Calculated properties

formula	space group	functional	absorption cross section per unit volume of a small sphere in water from 400 to 700 nm [μm²/μm³]	absorption cross section per unit volume of a small sphere in water from 700 to 1350 nm [μm²/μm³]
La4Sn2N	I4/mmm	DFT (r2SCAN)	17	7.4